Computed values

With r²SCAN ΔSCF on r²SCAN+rVV10 geometries, we obtain for a surface Pt atom (bonded to 9 Pt, and to C of the adsorbate; 0.2 Å above the adsorbate-free surface's top heavy atom) beside the adsorbed product of the step AlMe2(OiPr) → AlMe(OiPr)* + Me* on bare Pt(111) (coverage 0.94 per nm²) (remark: its lab check passed, but had no case like this; the program warned about the relaxation's electronic state; the product may have lower forms) a BE(Pt 4f7/2) relative to the Fermi edge with single-line experimental calibration of 71.50 eV, a platinum 4f7/2 core-electron binding energy shift (ΔCEBE) from the same level in the substrate of 0.43 eV, a Pt 4f7/2 XPS shift due to initial-state effects, measured from the substrate's own peak of -0.03 eV and a Pt 4f7/2 core-level shift from the substrate line (final-state part only) of 0.46 eV.